Computed values

When the (10-10) surface plane of BaLa2Se3 (barium lanthanum selenide) (space group #164) (11.3 Å thick film) is calculated with HSE12 (remark: doubtful: it includes the strain energy of another functional's geometry), the specific surface energy is 1.1 J/m².